First-principles data

- CsCrI3 (Pbcn): r2SCAN+rVV10 largest altermagnetic band splitting 0.01 eV, average altermagnetic spin splitting 0.001 eV, energy by which the lowest altermagnetic ordering is favored over its best non-AM competitor 2.9 meV per magnetic atom
- SrMgMn2Ge2 (P4/nmm): r2SCAN meta-GGA largest altermagnetic band splitting 0.35 eV, average altermagnetic spin splitting 0.085 eV, energy by which the lowest altermagnetic ordering is favored over its best non-AM competitor 1.0 meV per magnetic atom